Simulation summary

compound & space group & functional & mean atomic volume [Å3/atom] \\
\hline
tantalum arsenide & I4$_1$md, tetragonal & r²SCAN+rVV10 & 17.2 \\
C$_3$N & C2/m, monoclinic & r²SCAN+rVV10 & 8.2 \\
Nb$_3$V$_2$Ge & C2/m, monoclinic & r2SCAN & 15.9 \\
TiGe$_3$N$_5$ & P3m1, trigonal & r2SCAN & 11.5 \\
Ca4ZrSi4O14·5H2O & P1 & r²SCAN+rVV10 & 10.0 \\
SrNb & Pbcm, orthorhombic & r2SCAN & 35.6 \\
Li$_2$Fe$_2$Ru$_2$O$_9$ & P3c1, trigonal & r2SCAN & 9.8 \\
Ni$_2$Fe$_3$AlO$_8$ & Imma, orthorhombic & r2SCAN & 10.1 \\